Simulation summary

| Formula | Symmetry | System | Theory | Remark | Result |
|---|---|---|---|---|---|
| B3AlP2Sb2 | Amm2 | - | GGA-PBE | - | density of states within about 0.2 eV of the Fermi energy 0.158 states/eV per atom |
| MoVS2Se2 | P3m1, no. 156 | -1.5% equibiaxial strain in (0001) | PBE+D3(BJ) | doubtful: the average over energy may be far from the value at the Fermi level itself, and can even change the other way | density of states within about 0.2 eV of the Fermi energy 0.291 states/eV per atom; near-EF spin polarization -26.03 % |
| Mn2Fe2CoNi3 | P4mm | at 5 GPa | WC | - | density of states within about 0.2 eV of the Fermi energy 1.184 states/eV per atom; largest single-site spin moment (m_max) 2.263 Bohr magnetons |
| ruthenium tribromide | P63/mcm, no. 193 | +2.4% equibiaxial strain in (0001) | r²SCAN+rVV10 | - | density of states within about 0.2 eV of the Fermi energy 0.713 states/eV per atom |